With LDA, we obtain for TiHf₂TaO₈ in Pmmm a ρ_calc of 8.581 g cm⁻³, a nearest-neighbor distance averaged over all atoms of 2.004 Å, a length of lattice vector a of 3.090 Å, a unit cell dimension b of 6.653 Å, a unit cell dimension c of 6.719 Å and a mean distance between the tantalum site and the 6 closest atoms of 2.006 Å.
Calculations on ordered Ge₀.₅Sn₀.₅SSe in P3m1 with r2SCAN+D3(BJ) yield a ρ_calc of 4.985 g cm⁻³, a nearest-neighbor distance averaged over all atoms of 2.551 Å, a length of lattice vector a of 3.626 Å, a unit cell dimension c of 12.10 Å and a mean distance between the germanium site and the 6 closest atoms of 2.521 Å.